Task: estimate the DFT-r2SCAN result for NbTa3Cu2O11 (Cc).
Answer: density ρ 7.44 g cm⁻³, energy above the convex hull of competing phases 36 meV per atom and cohesive energy 6.64 eV atom⁻¹

Q: What does the Boltzmann equation for a metal (on r2SCAN's electron-phonon coupling, with PBEsol's spin-orbit correction) give for Sc7As5Te2 (R-3m) (spin-orbit: if heavy)?
A: The r2SCAN electron-phonon resistivity at 300 K, SOC-corrected where applicable is 21.78 micro-ohm cm, the electrical resistivity due to phonon scattering at 300 K in the direction of highest conductivity (r²SCAN plus any spin-orbit coupling correction) is 14.69 micro-ohm cm, the ρ_max/ρ_min over directions (r2SCAN, SOC-corrected where applicable) is 43.10, the electron MFP at 300 K (r²SCAN, incl. SOC correction if any) is 15.2 nm, the Drude relaxation time at 300 K (r2SCAN, with any spin-orbit correction) is 30.5 fs and the line resistivity at 8 nm linewidth and 300 K (square cross-section, r2SCAN with any spin-orbit coupling correction) is 31.2 micro-ohm cm.

Q: What does strained cells' stresses (r2SCAN) give for scheelite-type RbTcO4 (I41/a) (temperature: 900, bands: hse06, carriers: electrons, doping: 19)?
A: The P-wave modulus M as provided to AMSET is 35 GPa.

Task: estimate the r2SCAN+rVV10 result for PdRb5O2Te (P4/mmm).
Answer: modulus of elasticity in shear 8 GPa and tensile modulus 21 GPa

Task: estimate the r2SCAN+rVV10 result for W2InO6 (Fm-3m).
Answer: bulk elastic modulus 241 GPa

Task: estimate the r2SCAN+rVV10 result for the (172) facet of Ga3GeSbAs2 (Imm2).
Answer: specific surface energy 0.82 J/m2

Task: estimate the r2SCAN+rVV10 result for BaAl2Si2 (Pnma).
Answer: enthalpy of formation -0.38 eV atom⁻¹

Task: estimate the DFT-r2SCAN result for Re4BaB4 (P4_2/n).
Answer: total magnetic moment per atom 0.00 μ_B/atom

Task: estimate the DFT-HSE06 result for AlSbO4 (P2/c).
Answer: enthalpy of formation -2.13 eV atom⁻¹

Task: estimate the strained cells' levels (r2SCAN, without spin-orbit coupling) result for stannite CdCu2SiTe4 (I-42m) (temperature: 900, bands: hse06, carriers: electrons, doping: 19).
Answer: electron deformation potential 5.0 eV

Task: estimate the vdW-DF3-opt2 result for Ga4Si2As2TeSe3 (P3m1).
Answer: density ρ 4.70 g cm⁻³

Task: estimate the DFT-r2SCAN result for the (33-2) facet of Mg2LiGeP3 (Cc).
Answer: specific surface energy 0.74 J/m2